First-principles data

ScWO4 [Cmmm] | r2SCAN+U (remark: with a gain too small to trust) | angle from collinear of the spiral's nearest spins that turn 33 °
GdScO3 [Pnma] | r2SCAN meta-GGA | angle from collinear of the spiral's nearest spins that turn 0.00 ° | twist of the spin spiral 0 ° per nm